Calculated properties

CoPt2NiSi4 [Pm] by DFT (r2SCAN) → shortest Pt–neighbor distance in the first coordination shell 2.422 Å, maximum first-shell bond length around platinum 2.914 Å
PtHfS4 [#10] by PBE+D3(BJ) → shortest Pt–neighbor distance in the first coordination shell 2.415 Å, maximum first-shell bond length around platinum 2.439 Å
NiPdPt2Si4 [#6] by DFT (LDA) → shortest Pt–neighbor distance in the first coordination shell 2.336 Å, maximum first-shell bond length around platinum 2.848 Å
NbPt3S6Se2 [P2/m] by PBE+D3(BJ) → shortest Pt–neighbor distance in the first coordination shell 2.388 Å, maximum first-shell bond length around platinum 2.524 Å
NiPt3GeSi3 [#6] by DFT (PBEsol) → shortest Pt–neighbor distance in the first coordination shell 2.345 Å, maximum first-shell bond length around platinum 2.941 Å
ZrSn2PtSe8 [C2/m] by DFT (r2SCAN) → shortest Pt–neighbor distance in the first coordination shell 2.519 Å, maximum first-shell bond length around platinum 2.555 Å
Ni3PtSi4 [#6] by DFT (PBE) → shortest Pt–neighbor distance in the first coordination shell 2.387 Å, maximum first-shell bond length around platinum 2.797 Å
Ni2PdPtGe4 [#6] by DFT (PBEsol) → shortest Pt–neighbor distance in the first coordination shell 2.409 Å, maximum first-shell bond length around platinum 2.890 Å
PtCo2Ir [#12] by DFT (PBEsol) → shortest Pt–neighbor distance in the first coordination shell 2.624 Å, maximum first-shell bond length around platinum 2.654 Å
Ni3PtSiGe3 [#6] by DFT (PBE) → shortest Pt–neighbor distance in the first coordination shell 2.459 Å, maximum first-shell bond length around platinum 2.880 Å